## single Cu adatom on the Cu_0.75Pb_0.25 surface alloy on Cu(111) (alloyed in the top layer only)
transition-state theory on r2SCAN+rVV10 results
remark: not checked against measurements; the added element's arrangement is assumed; the prefactor is assumed, and may be tenfold off
exchange rate per path with a surface atom at 25 °C: 0.00022 s⁻¹
exchange rate per path with a surface atom at 100 °C: 0.37 s⁻¹
exchange rate per path with a surface atom at 250 °C: 1800 s⁻¹
exchange rate per path with a surface atom at 400 °C: 190000 s⁻¹